| formula | symmetry | functional | mean Bader charge (V) [e] | mean Bader charge (O) [e] | mean Bader charge (I) [e] |
|---|---|---|---|---|---|
| orthorhombic VOI2 | Immm, no. 71 | r2SCAN+U+rVV10 | 1.79 | -1.09 | -0.35 |